First-principles data

Q: What does TASK on r2SCAN geometries give for cadmium-doped GaAlAs2 (P-4m2) containing 6.8×10²⁰ cm⁻³ of substitutional Cd_Al (6.25% of that sublattice) (ordered alloy phase, periodic dopants in the neutral charge state, undoped r2SCAN lattice vectors, spin-orbit effects omitted) (remark: not checked against measurements)?
A: The conduction band energy at the Γ point with respect to the CBM in the pristine host is 0.160 eV, the doping-induced shift of the Γ valley relative to the conduction band edge is -0.010 eV, the height of the conduction valley at 0.94 of the Γ-to-M distance above the conduction band minimum in the pristine host is 0.352 eV and the variation with doping of Ec − E_CBM for the valley at 0.94 of the way from Γ to M is 0.031 eV.

Task: estimate the LAK on r2SCAN geometries result for heavily beryllium-doped GaAlAs2 (P-4m2) with 12.5% aluminum-site substitution (1.4×10²¹ cm⁻³) (ordered alloy phase, periodic dopants in the neutral charge state, undoped r2SCAN lattice vectors, spin-orbit effects omitted) (remark: not checked against measurements).
Answer: conduction band energy at the Γ point with respect to the CBM in the pristine host 0.142 eV, doping-induced shift of the Γ valley relative to the conduction band edge 0.009 eV, height of the conduction valley at 0.94 of the Γ-to-M distance above the conduction band minimum in the pristine host 0.247 eV and variation with doping of Ec − E_CBM for the valley at 0.94 of the way from Γ to M 0.030 eV